Computed values

a free-standing (001) film of 6 cation layers cut from polar orthorhombic (Pca21) HfO2, polar axis c, 1×2 cell, with 2 × (OH⁻ added on the positive face and H⁺ added on the negative face), doped with 1 Ta for Hf and 1 N for O per 52 Å² cell, dopants in the outermost cation layer at the polarization's positive face | r2SCAN+rVV10 (remark: not checked against measurements; includes a lasting rearrangement of the host) | minimum separation d_min between tantalum and nitrogen atoms 2.23 angstrom | avg. bond-vector change (far from dopants) 0.02 angstrom